DFT results

## SnS-type monolayer of Pb2SeTe (Pb and Se above, Pb and Te below), uniform polarization reversal at fixed lattice, s is the path length over all atoms
r²SCAN+rVV10 results
remark: not checked against measurements
energy relative to the start at s = 0.06 Å: 1.2 meV per 4-atom cell
energy relative to the start at s = 0.12 Å: 3.5 meV per 4-atom cell
energy relative to the start at s = 0.19 Å: 5.2 meV per 4-atom cell
energy relative to the start at s = 0.25 Å: 5.5 meV per 4-atom cell
energy relative to the start at s = 0.32 Å: 5.5 meV per 4-atom cell
energy relative to the start at s = 0.39 Å: 5.4 meV per 4-atom cell